Simulation summary

compound  space group  system  method  remark  result
Hf5Zn  Cmmm, No. 65  -  r2SCAN+SOC  -  D(E) averaged from about 0.2 eV below to about 0.2 eV above EF 0.880 states/eV per atom
Ca2W2N5 (001)  C2/m, No. 12  slab thickness = 17.1 Å  optB88-vdW  -  D(E) averaged from about 0.2 eV below to about 0.2 eV above EF 0.290 states/eV per atom
Ir2Pt  I4/mmm  (100) surface, 9.6 Å film  HSE06  -  D(E) averaged from about 0.2 eV below to about 0.2 eV above EF 0.942 states/eV per atom
BaCu2Si  Pmmn, No. 59  -  vdW-DF3-opt2  -  D(E) averaged from about 0.2 eV below to about 0.2 eV above EF 0.391 states/eV per atom
Nb2Ru3Al  P4/mmm  (110) surface, 8.8 Å film  optB86b-vdW  doubtful  D(E) averaged from about 0.2 eV below to about 0.2 eV above EF 0.535 states/eV per atom
Nb5V (110)  C2/m, No. 12  slab thickness = 9.2 Å  r2SCAN  -  D(E) averaged from about 0.2 eV below to about 0.2 eV above EF 1.317 states/eV per atom
Hf3Rh2CuGaAl2  Amm2  (010) surface, 18.5 Å film  LDA  doubtful  D(E) averaged from about 0.2 eV below to about 0.2 eV above EF 0.487 states/eV per atom
V2RhC  P6_3/mmc, No. 194  -  SOGGA  -  D(E) averaged from about 0.2 eV below to about 0.2 eV above EF 0.791 states/eV per atom
Sc3Pt2Al  Immm  (100) surface, 7.1 Å film  r2SCAN  -  D(E) averaged from about 0.2 eV below to about 0.2 eV above EF 0.650 states/eV per atom
Fe2Ir3Zn (101)  P4/mmm, No. 123  slab thickness = 10.4 Å  r2SCAN  -  D(E) averaged from about 0.2 eV below to about 0.2 eV above EF 0.940 states/eV per atom; spin polarization ratio near the Fermi energy 4.77 %; largest atomic spin magnetic moment 3.127 Bohr magnetons
PdAuAg  C2, No. 5  -  r2SCAN  -  D(E) averaged from about 0.2 eV below to about 0.2 eV above EF 0.294 states/eV per atom
TiAu2Al  Fm-3m, No. 225  -  r2SCAN  -  D(E) averaged from about 0.2 eV below to about 0.2 eV above EF 0.467 states/eV per atom; average Fermi velocity 4.621 10⁵ m/s